We ran r2SCAN on aluminum-doped tetragonal ZrO2 (space group P42/nmc) with Al on 6.25% of its cation sites and compensating vacancies on 1.56% of its O sites (in-plane lattice fixed to the polar phase's (111) plane at -2% biaxial strain, most stable orientation of this phase, one Zr30Al2O63 special quasirandom structure) (remark: the same calculation in r2SCAN+rVV10 missed its lab check; the tetragonal cell has distorted in this method) and found that its energy relative to the antipolar Pbca film is -25.5 meV per formula unit.
When gallium-doped tetragonal Hf0.5Zr0.5O2 (space group P42/nmc) with Ga on 6.25% of its cation sites and compensating vacancies on 1.56% of its O sites (in-plane lattice fixed to the polar phase's (111) plane at -3% biaxial strain, most stable orientation of this phase, one Hf15Zr15Ga2O63 special quasirandom structure) is calculated with HSE06 on r2SCAN+rVV10 geometries (remark: the same calculation in r2SCAN+rVV10 missed its lab check; the tetragonal cell is distorted, and is tetragonal only on average), the energy relative to the antipolar Pbca film is -61.6 meV per formula unit.
We ran r2SCAN on tetragonal (P42/nmc) ZrO2 with Ge on 6.25% of the cation sites (clamped to the polar phase's (111) plane at -3% biaxial strain, in its own lowest orientation, one quasi-random Zr30Ge2O64 cell) (remark: the same calculation in r2SCAN+rVV10 missed its lab check; the tetragonal cell is distorted, and is tetragonal only on average) and found that its energy relative to the antipolar Pbca film is -63.7 meV per formula unit.